First-principles data

Calculations on an S atom (bonded to C, and to 2 Mo of the surface) of intact adsorbed COS on pristine molybdenum (110) substrate (adsorption density 0.89 nm⁻²) with r2SCAN on r2SCAN+rVV10 geometries (remark: partly dissociated, with a bond stretched by over 18%; at best metastable, as a reacted form is lower) yield a ground-state Bader charge of S of -0.45 e, a S Bader charge (core-hole state, incl. hole charge) of -0.39 e and an extra electrons in the adsorbate's Bader volumes with the core hole relative to the ground state (overestimate of charge transfer) of 0.82.
Calculations on the Ag_Zn–V_S complex in cubic zinc sulfide (charge -1, atom: S with 3 Zn at 2.29 to 2.31 Å and 1 Ag at 2.75 Å, 2.2 Å from the defect) with DFT-r2SCAN yield a ground-state Bader charge of S of -0.92 e and a change in S Bader charge relative to the perfect crystal of 0.02 e.
Calculations on S migration by the interstitial mechanism in WC in P-6m2 (at rest S takes a site of C and pushes that atom out, at the highest saddle for diffusion in three dimensions, S next to 3 W and 6 C) with DFT-r2SCAN yield a q_Bader(S) of -0.24 e and a V_Bader(S) of 9.5 Å³.
Calculations on the V_Al–S complex in TiAl₃ (titanium trialuminide) in #139 (lowest-energy Al site, S coordinated by 4 Ti and 8 Al) with DFT-r2SCAN yield a q_Bader(S) of -1.46 e and a V_Bader(S) of 19.8 Å³.